Computed values

Within r2SCAN with HSE06 band edges, Ta at the Si position in zircon-type HfSiO4 (remark: spin-orbit coupling matters here, and is left out; less sure for a partly filled d or f shell; an unsure finite-size correction; the carriers may be the host's own; a charge may not be stable; the host's gap may be too narrow; this method missed its lab check) is found to have a transition level above valence band (-4/-5) of 6.92 eV and a transition level below conduction band (-4/-5) of 0.32 eV.
Within r2SCAN, S at the O position complexed with an O vacancy defect in beta-Ga2O3 in C2/m (charge-state-specific ground-state geometry) (remark: its two charges lie on unlike sites or axes; not checked against measurements) is found to have a transition level above valence band (+2/0) of 2.05 eV, a pressure coefficient of the transition level's height above the valence band (+2/0) of -26 meV/GPa and a pressure coefficient of the transition level's depth below the conduction band (+2/0) of 71 meV/GPa.
Within r2SCAN with HSE06 band edges, interstitial Mn in rutile GeO2 in P42/mnm (remark: a lower state may be missing; less sure for a partly filled d or f shell; an unsure finite-size correction; the host's gap may be too narrow) is found to have a transition level above valence band (+4/+3) of 0.90 eV, a transition level below conduction band (+4/+3) of 2.85 eV, a transition level above valence band (+3/+2) of 2.49 eV and a transition level below conduction band (+3/+2) of 1.27 eV.
Zr on S's site in free-standing monolayer 2H-MoS2 was studied in rev-vdW-DF2 (remark: such values missed their lab check), where its transition level above valence band (+1/0) equals 0.09 eV, its transition level below conduction band (+1/0) equals 1.64 eV, its transition level relative to the vacuum level (+1/0) equals -6.07 eV, its transition level above valence band (0/-1) equals 2.10 eV, its transition level below conduction band (0/-1) equals -0.37 eV and its transition level relative to the vacuum level (0/-1) equals -4.06 eV.